DFT results

Task: estimate the LAK result for V12Mo2SiGe (Fm-3) (remark: doubtful: it includes the strain energy of another functional's geometry).
Answer: ΔE_mix vs. Pm-3 V6MoSi and Pm-3 V6MoGe -0.113 meV per atom